DFT results

- YCo3O6 (space group C2/m): r2SCAN meta-GGA density 5.60 g/cm³, energy above competing phases 5 meV/atom, cohesive energy 5.50 eV/atom
- RaZn2As2 (space group I4/mmm): HSE06 hybrid DFT theoretical least direct gap 0.95 eV
- Na3LuTiO5 (space group P1): HSE06 hybrid DFT formation energy -2.64 eV/atom
- Ca5P3H (space group P6_3/mcm): the Wannier-Mott model (on r2SCAN's masses and permittivity) radius of the exciton by the Wannier-Mott model 24.7 Å, binding energy of the exciton by the Wannier-Mott model 0.037 eV
- strontium pyroniobate (space group Cmc2_1): DFT-LDA density 5.38 g/cm³; vs measured: density 5.1 g/cm³ (X-ray density)
- RbTlI3Br (space group I4mm): r2SCAN meta-GGA (remark: without LO-TO splitting) highest zone-center phonon frequency 166 cm-1
- RaAcPt2 (space group Pmn2_1): r2SCAN meta-GGA formation energy -0.98 eV/atom
- Ba2LaI2Br5 (space group P2_1/m): a learned potential, harmonic, on a structure that the potential relaxed and DFT didn't lowest optical phonon at Γ (negative if imaginary) by a learned potential 26 cm⁻¹, highest phonon at Γ without the LO shift by a learned potential 168 cm⁻¹, lowest phonon among the waves that double the cell (negative if imaginary) by a learned potential 14 cm⁻¹, most imaginary phonon (negative, or 0 if there is none) by a learned potential 0 cm⁻¹, top of the phonon spectrum by a learned potential 174 cm⁻¹, mean phonon frequency by a learned potential 92 cm⁻¹
- Ba2BiBrCl6 (space group Immm): r2SCAN+rVV10 formation energy -2.16 eV/atom
- Pd3InSnS2 (space group R-3m): r2SCAN meta-GGA volume 19.1 Å³/atom
- CaCd2Br6 (space group P-31m): r2SCAN+rVV10 net magnetic moment 0.00 μB/atom
- BiCdSe2Cl (space group C2/m): r2SCAN+rVV10 lowest optical vibration at Γ 33 cm⁻¹, highest vibration at Γ, with the longitudinal shift 220 cm⁻¹, mean frequency of the polar vibrations 63 cm⁻¹